Calculated properties

amorphous indium zinc oxide with an atomic In:Zn ratio of 1:5, Zn atom (bonded to 4 O; 3.28 Å from the defect) at an O vacancy (charge +2; the missing O was bonded to 4 Zn; nearest metals Zn at 2.0 Å, Zn at 2.1 Å, Zn at 2.3 Å, Zn at 2.5 Å and Zn at 3.3 Å) by r2SCAN meta-GGA (remark: such values missed their lab check; a learned potential made the glass; includes a lasting rearrangement of the glass; the sign means little, as η is near 1) -> ⁶⁷Zn quadrupole coupling constant (C_Q) 12.7 MHz, quadrupolar asymmetry 0.97
amorphous gallium zinc oxide with an atomic Ga:Zn ratio of 1:1, Zn atom (bonded to 4 O; 3.78 Å from the defect) at interstitial H (charge -1; as H on metal; nearest metals Zn at 1.6 Å, Zn at 1.8 Å, Ga at 3.1 Å, Ga at 3.2 Å and Zn at 3.3 Å) by LAK on r2SCAN geometries (remark: such values missed their lab check; a learned potential made the glass; usually not the lowest form at this charge) -> ⁶⁷Zn quadrupole coupling constant (C_Q) -9.8 MHz